Computed values

Ca2SiO4 (C2/c), (001) surface plane, 11.9 Å film by HISS -> EA 1.90 eV
CsCl-type LiTl, (110) surface plane, 7.2 Å film by r2SCAN+SOC (remark: doubtful) -> vacuum work function 3.80 eV